First-principles data

Compound, Space group, Functional, Remark, Enthalpy of mixing ΔH_mix from the R-3c end members CdCO3 and CoCO3 [meV atom⁻¹]
CdCoC2O6, R-3, LDA+U, doubtful: it includes the strain energy of another functional's geometry, -5.511